First-principles data

When Ti migration by the vacancy mechanism in Ni2Al3 (space group P-3m1) (on Ni's site, paired with a vacancy of Ni) is calculated with RPBE on r2SCAN geometries (remark: the same calculation in r2SCAN missed its lab check; an upper bound), the Q at fixed vacancy concentration is 0.98 eV.
We ran RPBE on r2SCAN geometries on Cd diffusion by exchange with a vacancy in tetragonal copper dialuminide (CuAl2) (space group I4/mcm, No. 140) (on the Al sublattice, in a pair with one Al vacancy) (remark: the same calculation in r2SCAN missed its lab check; an upper bound) and found that its Q at fixed vacancy concentration is 0.44 eV.
When Ir diffusion by exchange with a vacancy in hexagonal zirconium diboride (ZrB2) (space group P6/mmm, No. 191) (on the Zr sublattice, in a pair with one Zr vacancy) is calculated with RPBE on r2SCAN geometries (remark: the same calculation in r2SCAN missed its lab check; may not be converged with the cell's size), the Q at fixed vacancy concentration is 3.99 eV.
When vanadium diffusion by exchange with a vacancy in orthorhombic titanium monosilicide (TiSi) (space group Pnma, No. 62) (substituting for Ti, with an Ti vacancy partner, cell setting b < c < a) is calculated with optB86b-vdW on r2SCAN geometries (remark: the same calculation in r2SCAN missed its lab check), the Q at fixed vacancy concentration is 3.21 eV.
We ran RPBE on r2SCAN geometries on Cr diffusion by exchange with a vacancy in cubic niobium carbide (NbC) (space group Fm-3m, No. 225) (on the Nb sublattice, in a pair with one Nb vacancy) (remark: the same calculation in r2SCAN missed its lab check; the ideal crystal is unstable in this method) and found that its Q at fixed vacancy concentration is 4.23 eV.
We ran r2SCAN on Li migration by the vacancy mechanism in Ru2Al3 (space group I4/mmm) (on Al's site, paired with a vacancy of Al) (remark: this method missed its lab check; an upper bound) and found that its Q at fixed vacancy concentration is 0.98 eV.
We ran RPBE on r2SCAN geometries on Cr migration by the vacancy mechanism in TiAl3 (space group I4/mmm) (starting from Cr on Al's site and a vacancy of Al, whose lowest pair has Cr moved to Ti's site) (remark: the same calculation in r2SCAN missed its lab check; an upper bound) and found that its Q at fixed vacancy concentration is 0.72 eV.
We ran RPBE on r2SCAN geometries on Ni migration by the vacancy mechanism in IrSi (space group Pnma) (on Ir's site, paired with a vacancy of Ir, axes b < a < c) (remark: the same calculation in r2SCAN missed its lab check; an upper bound) and found that its Q at fixed vacancy concentration is 2.72 eV.
When Ca diffusion by exchange with a vacancy in cubic trinickel silicide (Ni3Si) (space group Pm-3m, No. 221) (on the Ni sublattice, in a pair with one Ni vacancy) is calculated with optB86b-vdW on r2SCAN geometries (remark: the same calculation in r2SCAN missed its lab check), the Q at fixed vacancy concentration is 0.59 eV.
We ran r2SCAN on Sb migration by the vacancy mechanism in OsAl (space group Pm-3m) (on Al's site, paired with a vacancy of Al) (remark: this method missed its lab check; an upper bound) and found that its Q at fixed vacancy concentration is 3.76 eV.
We ran RPBE on r2SCAN geometries on In migration by the vacancy mechanism in ZrC (space group Fm-3m) (on C's site, paired with a vacancy of C) (remark: the same calculation in r2SCAN missed its lab check) and found that its Q at fixed vacancy concentration is 3.04 eV.
When Al diffusion by exchange with a vacancy in hexagonal niobium disilicide (NbSi2) (space group P6222, No. 180) (on the Si sublattice, in a pair with one Si vacancy) is calculated with RPBE on r2SCAN geometries (remark: the same calculation in r2SCAN missed its lab check), the Q at fixed vacancy concentration is 0.76 eV.
We ran RPBE on r2SCAN geometries on Ti diffusion by exchange with a vacancy in hexagonal niobium diboride (NbB2) (space group P6/mmm, No. 191) (on the Nb sublattice, in a pair with one Nb vacancy) (remark: the same calculation in r2SCAN missed its lab check) and found that its Q at fixed vacancy concentration is 5.94 eV.
We ran r2SCAN on Ge diffusion by exchange with a vacancy in cubic AlSc (space group Pm-3m, No. 221) (on the Al sublattice, in a pair with one Al vacancy) (remark: this method missed its lab check; the whole cell distorts, so it may depend on the cell's size; an upper bound) and found that its Q at fixed vacancy concentration is 2.46 eV.
We ran PBEsol on r2SCAN geometries on Nb migration by the vacancy mechanism in RuTi (space group Pm-3m) (on Ti's site, paired with a vacancy of Ti) (remark: the same calculation in r2SCAN missed its lab check) and found that its Q at fixed vacancy concentration is 2.88 eV.
We ran optB86b-vdW on r2SCAN geometries on Mg diffusion by exchange with a vacancy in cubic AlIr (space group Pm-3m, No. 221) (on the Ir sublattice, in a pair with one Ir vacancy) (remark: the same calculation in r2SCAN missed its lab check; an upper bound) and found that its Q at fixed vacancy concentration is 4.51 eV.
When In diffusion by exchange with a vacancy in hexagonal tantalum nitride (TaN) (space group P-6m2, No. 187) (on the N sublattice, in a pair with one N vacancy) is calculated with RPBE on r2SCAN geometries (remark: the same calculation in r2SCAN missed its lab check; may not be converged with the cell's size; a structure wasn't relaxed in its final electronic state), the Q at fixed vacancy concentration is 2.90 eV.
When Ir diffusion by exchange with a vacancy in hexagonal molybdenum phosphide (MoP) (space group P-6m2, No. 187) (on the Mo sublattice, in a pair with one Mo vacancy) is calculated with PBEsol on r2SCAN geometries (remark: the same calculation in r2SCAN missed its lab check; a structure wasn't relaxed in its final electronic state; a saddle isn't fully relaxed; an upper bound), the Q at fixed vacancy concentration is 3.76 eV.
When Rh migration by the vacancy mechanism in TiN (space group Fm-3m) (on Ti's site, paired with a vacancy of Ti) is calculated with optB86b-vdW on r2SCAN geometries (remark: the same calculation in r2SCAN missed its lab check), the Q at fixed vacancy concentration is 2.60 eV.
When Ir migration by the vacancy mechanism in NiAl (space group Pm-3m) (starting from Ir on Al's site and a vacancy of Al, whose lowest pair has Ir moved to Ni's site) is calculated with optB86b-vdW on r2SCAN geometries (remark: the same calculation in r2SCAN missed its lab check; a lower, disordered structure isn't counted; an upper bound), the Q at fixed vacancy concentration is 1.71 eV.
When Cr diffusion by exchange with a vacancy in cubic ruthenium monosilicide (RuSi) (space group Pm-3m, No. 221) (on the Ru sublattice, in a pair with one Ru vacancy) is calculated with optB86b-vdW on r2SCAN geometries (remark: the same calculation in r2SCAN missed its lab check; may not be converged with the cell's size; an upper bound; sensitive to the numerical settings), the Q at fixed vacancy concentration is 3.55 eV.
When W diffusion by exchange with a vacancy in hexagonal AlCTi2 (space group P63/mmc, No. 194) (initial configuration W on Al site plus V(Al), ground-state pair has W shifted to the Ti site) is calculated with PBEsol on r2SCAN geometries (remark: the same calculation in r2SCAN missed its lab check), the Q at fixed vacancy concentration is 0.75 eV.
When Ni diffusion by exchange with a vacancy in tetragonal CNTi2 (space group I41/amd, No. 141) (ordered alloy, substitutional on the Ti site, paired with a Ti vacancy) is calculated with r2SCAN (remark: this method missed its lab check), the Q at fixed vacancy concentration is 3.48 eV.